Relaxed structures from a DFT study of Ga on Si's site next to interstitial Li in Si (Fd-3m)

They can include metastable forms, forms that only their symmetry keeps from distorting, and reference structures, such as a clean host or a free molecule. Many lattices were held, and may come from another functional. Learned potentials proposed many of the starting structures, and made any amorphous part.

A supercell with the defect (1 Ga, 1 Li and 63 Si atoms), relaxed in r2SCAN:
65
Lattice="10.8884 0 0 0 0 10.8885 0 -10.8885 0" pbc="T T T"
Si 0.689 -10.208 0.693
Si 6.126 -10.209 0.673
Si 3.4 -7.488 0.682
Si 8.846 -7.477 0.693
Si 0.678 -4.766 0.681
Si 6.13 -4.763 0.682
Si 3.403 -2.036 0.682
Si 8.846 -2.04 0.673
Si 4.774 -8.84 2.033
Si 10.208 -8.847 2.044
Si 2.041 -6.125 2.042
Si 7.479 -6.127 2.034
Si 4.762 -3.404 2.037
Si 10.215 -3.393 2.032
Si 2.039 -0.687 2.034
Si 7.495 -0.672 2.035
Si 3.367 -10.181 3.369
Si 8.847 -10.208 3.409
Si 0.678 -7.488 3.405
Si 6.129 -7.481 3.401
Si 3.402 -4.764 3.402
Si 8.873 -4.799 3.368
Si 0.685 -2.038 3.4
Si 6.127 -2.039 3.389
Si 7.542 -3.445 4.717
Si 4.721 -0.625 4.718
Si 2.033 -8.842 4.771
Si 7.477 -8.843 4.756
Si 4.761 -6.125 4.759
Si 10.212 -6.134 4.771
Si 2.041 -3.405 4.759
Si 10.212 -0.69 4.756
Si 0.672 -10.213 6.129
Si 6.111 -10.183 6.114
Si 3.397 -7.482 6.13
Si 8.842 -7.495 6.129
Si 0.685 -4.77 6.13
Si 6.123 -4.773 6.127
Si 8.872 -2.055 6.114
Si 3.393 -2.043 6.127
Li 6.178 -1.989 6.173
Si 4.756 -8.84 7.476
Si 10.22 -8.835 7.494
Si 2.034 -6.132 7.483
Si 7.491 -6.125 7.49
Si 4.715 -3.451 7.547
Si 10.215 -3.411 7.476
Si 2.041 -0.675 7.49
Ga 7.556 -0.611 7.549
Si 3.406 -10.207 8.848
Si 0.684 -7.482 8.848
Si 6.125 -7.492 8.846
Si 8.848 -4.76 8.848
Si 0.674 -2.041 8.846
Si 8.899 -10.155 8.905
Si 3.364 -4.803 8.879
Si 6.113 -2.053 8.868
Si 2.043 -8.847 10.206
Si 7.5 -8.828 10.223
Si 4.772 -6.132 10.215
Si 10.208 -6.123 10.207
Si 2.034 -3.394 10.214
Si 7.479 -3.405 10.207
Si 4.761 -0.687 10.207
Si 10.227 -0.667 10.223

A supercell with the defect (1 Ga, 1 Li and 63 Si atoms), relaxed in HSE06:
65
Lattice="10.8884 0 0 0 0 10.8885 0 -10.8885 0" pbc="T T T"
Si 0.69 -10.208 0.694
Si 6.125 -10.209 0.672
Si 3.4 -7.488 0.682
Si 8.845 -7.476 0.693
Si 0.677 -4.764 0.681
Si 6.128 -4.763 0.683
Si 3.402 -2.036 0.682
Si 8.844 -2.039 0.673
Si 4.773 -8.841 2.033
Si 10.207 -8.846 2.044
Si 2.041 -6.124 2.041
Si 7.478 -6.127 2.034
Si 4.762 -3.403 2.036
Si 10.214 -3.391 2.032
Si 2.04 -0.686 2.035
Si 7.494 -0.671 2.036
Si 3.368 -10.184 3.371
Si 8.845 -10.207 3.409
Si 0.678 -7.488 3.405
Si 6.127 -7.481 3.4
Si 3.401 -4.763 3.401
Si 8.874 -4.801 3.367
Si 0.685 -2.037 3.4
Si 6.128 -2.04 3.391
Si 7.542 -3.447 4.715
Si 4.723 -0.63 4.719
Si 2.033 -8.842 4.771
Si 7.475 -8.843 4.756
Si 4.76 -6.124 4.757
Si 10.213 -6.134 4.771
Si 2.041 -3.404 4.759
Si 10.212 -0.688 4.755
Si 0.671 -10.212 6.129
Si 6.107 -10.185 6.111
Si 3.396 -7.481 6.129
Si 8.841 -7.495 6.129
Si 0.685 -4.77 6.129
Si 6.122 -4.774 6.127
Si 8.874 -2.06 6.109
Si 3.394 -2.045 6.128
Li 6.192 -2.005 6.184
Si 4.755 -8.839 7.474
Si 10.223 -8.831 7.495
Si 2.034 -6.132 7.482
Si 7.492 -6.124 7.489
Si 4.713 -3.453 7.547
Si 10.216 -3.411 7.474
Si 2.042 -0.674 7.489
Ga 7.56 -0.608 7.551
Si 3.405 -10.206 8.847
Si 0.685 -7.48 8.849
Si 6.125 -7.492 8.845
Si 8.846 -4.759 8.848
Si 0.673 -2.04 8.845
Si 8.905 -10.149 8.911
Si 3.362 -4.804 8.88
Si 6.108 -2.057 8.869
Si 2.043 -8.846 10.206
Si 7.499 -8.825 10.224
Si 4.772 -6.133 10.214
Si 10.207 -6.121 10.206
Si 2.034 -3.393 10.214
Si 7.478 -3.406 10.208
Si 4.759 -0.687 10.206
Si 10.229 -0.666 10.225

A supercell with the defect (1 Ga, 1 Li and 63 Si atoms), relaxed in PBEsol:
65
Lattice="10.8884 0 0 0 0 10.8885 0 -10.8885 0" pbc="T T T"
Si 0.689 -10.208 0.694
Si 6.127 -10.21 0.672
Si 3.4 -7.488 0.682
Si 8.846 -7.477 0.694
Si 0.678 -4.766 0.682
Si 6.13 -4.761 0.681
Si 3.405 -2.036 0.681
Si 8.845 -2.039 0.671
Si 4.776 -8.839 2.032
Si 10.207 -8.848 2.046
Si 2.041 -6.125 2.043
Si 7.477 -6.127 2.034
Si 4.762 -3.404 2.038
Si 10.215 -3.39 2.032
Si 2.039 -0.689 2.034
Si 7.494 -0.672 2.036
Si 3.364 -10.178 3.365
Si 8.846 -10.209 3.411
Si 0.678 -7.489 3.405
Si 6.129 -7.481 3.403
Si 3.402 -4.764 3.402
Si 8.877 -4.803 3.365
Si 0.685 -2.037 3.403
Si 6.127 -2.039 3.392
Si 7.544 -3.447 4.714
Si 4.719 -0.622 4.714
Si 2.031 -8.842 4.773
Si 7.475 -8.845 4.758
Si 4.761 -6.124 4.76
Si 10.213 -6.135 4.773
Si 2.043 -3.405 4.76
Si 10.209 -0.691 4.758
Si 0.671 -10.214 6.13
Si 6.112 -10.189 6.116
Si 3.397 -7.481 6.13
Si 8.84 -7.496 6.129
Si 0.685 -4.769 6.13
Si 6.123 -4.768 6.127
Si 8.866 -2.055 6.116
Si 3.398 -2.043 6.127
Li 6.177 -1.989 6.167
Si 4.756 -8.841 7.475
Si 10.22 -8.835 7.494
Si 2.033 -6.133 7.484
Si 7.491 -6.123 7.489
Si 10.214 -3.41 7.475
Si 2.043 -0.675 7.49
Ga 7.558 -0.609 7.55
Si 4.713 -3.453 7.55
Si 3.407 -10.207 8.849
Si 0.684 -7.483 8.849
Si 6.126 -7.493 8.844
Si 8.848 -4.76 8.849
Si 0.674 -2.041 8.844
Si 8.9 -10.155 8.907
Si 3.36 -4.806 8.883
Si 6.116 -2.05 8.861
Si 2.043 -8.847 10.207
Si 7.499 -8.826 10.224
Si 4.774 -6.133 10.215
Si 10.207 -6.123 10.207
Si 2.033 -3.393 10.215
Si 7.478 -3.404 10.205
Si 4.762 -0.688 10.205
Si 10.229 -0.668 10.224

A supercell with the defect (1 Ga, 1 Li and 63 Si atoms), relaxed in RPBE:
65
Lattice="10.8884 0 0 0 0 10.8885 0 -10.8885 0" pbc="T T T"
Si 0.691 -10.208 0.695
Si 6.126 -10.21 0.671
Si 3.4 -7.487 0.682
Si 8.846 -7.476 0.695
Si 0.678 -4.766 0.682
Si 6.13 -4.762 0.682
Si 3.404 -2.037 0.682
Si 8.844 -2.04 0.671
Si 4.775 -8.839 2.032
Si 10.206 -8.848 2.046
Si 2.041 -6.125 2.043
Si 7.477 -6.127 2.034
Si 4.762 -3.405 2.038
Si 10.215 -3.391 2.032
Si 2.039 -0.689 2.034
Si 7.494 -0.672 2.036
Si 3.364 -10.178 3.365
Si 8.846 -10.209 3.411
Si 0.677 -7.489 3.405
Si 6.129 -7.481 3.402
Si 3.402 -4.764 3.402
Si 8.876 -4.802 3.365
Si 0.686 -2.038 3.401
Si 6.127 -2.039 3.391
Si 7.543 -3.448 4.713
Si 4.718 -0.623 4.713
Si 2.031 -8.843 4.772
Si 7.475 -8.845 4.757
Si 4.761 -6.125 4.76
Si 10.212 -6.135 4.772
Si 2.042 -3.406 4.76
Si 10.211 -0.691 4.757
Si 0.671 -10.214 6.129
Si 6.106 -10.184 6.11
Si 3.396 -7.481 6.13
Si 8.84 -7.495 6.129
Si 0.685 -4.77 6.129
Si 6.123 -4.77 6.126
Si 8.871 -2.06 6.11
Si 3.397 -2.043 6.126
Li 6.177 -1.989 6.168
Si 4.754 -8.84 7.475
Si 10.223 -8.831 7.494
Si 2.034 -6.133 7.483
Si 7.491 -6.124 7.49
Si 4.712 -3.454 7.548
Si 10.215 -3.412 7.475
Si 2.042 -0.676 7.49
Ga 7.563 -0.604 7.554
Si 3.406 -10.207 8.849
Si 0.686 -7.48 8.85
Si 6.125 -7.492 8.844
Si 8.848 -4.76 8.848
Si 0.674 -2.041 8.844
Si 8.909 -10.145 8.916
Si 3.361 -4.805 8.882
Si 6.111 -2.056 8.865
Si 2.043 -8.848 10.207
Si 7.497 -8.824 10.226
Si 4.773 -6.133 10.215
Si 10.207 -6.123 10.207
Si 2.033 -3.393 10.215
Si 7.478 -3.406 10.206
Si 4.761 -0.689 10.206
Si 10.231 -0.669 10.226
